DFT results

Task: estimate the r2SCAN+U result for BaCaCo₂F₈ (1 1 0) in P1̄, No. 2 (outermost layer 2 F, subsurface F, from the bulk band edges).
Answer: IP 6.71 eV

Q: What does DFT-HSE06 give for the (N(O)–V(O)) defect complex in monoclinic HfO₂ in P2₁/c, No. 14 (remark: N_O–v_O(+6) may not be converged)?
A: The pair binding energy for N(O)⁺⁴ + V(O)⁺² -> (N(O)–V(O))⁺⁶ (positive means attraction) is -0.93 eV.